A La-on-Hf substitution adjacent to a C-on-O substitution in monoclinic HfO2 (P2_1/c) (O site with Hf coordination number 3 and average bond distance 2.08 Å, supercell moment 1 μB for charge +2, 2 μB for charge +1, metastable atomic arrangement for charge +1) was studied in HISS (remark: it has rearranged away from the named sites; one charge is never the lowest (negative U); this method missed its lab check), where its charge-state transition level (2+/1+) referenced to the VBM equals 4.65 eV and its charge-state transition level (2+/1+) under the CBM equals 1.92 eV. Ga on Zn's site next to a vacancy of O in wurtzite ZnO (P63mc) (net spin 0 μB at charge +3 and 1 μB at charge +2, in a metastable form at charge +3) was studied in DD-r2SCAN (remark: one charge is never the lowest (negative U); the pair isn't bound at some charges), where its charge-state transition level (3+/2+) referenced to the VBM equals 1.59 eV and its charge-state transition level (3+/2+) under the CBM equals 1.76 eV. Within HSE06, B on Te's site in rhombohedral Sb2Te3 (R-3m) (on the 6c site with 3 Sb neighbours at a mean 3.00 Å) (remark: an unsure finite-size correction; spin-orbit coupling matters here, and is left out; a charge may not be stable; this method missed its lab check) is found to have a charge-state transition level (1-/3-) referenced to the VBM of 0.44 eV and a charge-state transition level (1-/3-) under the CBM of 0.03 eV. A B-on-O substitution in zircon-type ZrSiO4 was studied in r2SCAN with HSE06 band edges (remark: the host's gap may be too narrow), where its charge-state transition level (3+/2+) referenced to the VBM equals 3.54 eV, its charge-state transition level (3+/2+) under the CBM equals 2.91 eV, its charge-state transition level (2+/1+) referenced to the VBM equals 3.80 eV, its charge-state transition level (2+/1+) under the CBM equals 2.65 eV, its charge-state transition level (1-/2-) referenced to the VBM equals 5.27 eV and its charge-state transition level (1-/2-) under the CBM equals 1.18 eV.